DFT results

## Pr4EuN5 (R-3m)
r2SCAN+rVV10 results
mass density: 7.56 g/cm3
energy relative to competing phases: 12 meV per atom
density of states at the Fermi level: 0.34 per eV per atom

## Hf6CN2 (P-31m)
r²SCAN results
elongation of the crystal's equilibrium form: 1.02
equilibrium morphology flatness: 1
surface area fraction of the dominant form on the equilibrium crystal shape: 53 %
Wulff-shape surface energy Σγ_hkl A_hkl/ΣA_hkl: 2.02 J m⁻²
ΔEf (5 nm particle): -0.893 eV per atom
sphericity of the Wulff shape: 0.90